First-principles data

[SCAN] SrOs₂O₆ (#193) (remark: doubtful: the gap is so narrow that the bands may be crossed or inverted): calculated electronic band gap = 0.06 eV
[r²SCAN] SbAlPAs (#8): reflectance (589 nm) = 47.66 %, n at 589 nm = 4.271, k (589 nm) = 2.203, n at 193 nm = 1.174, k (193 nm) = 2.416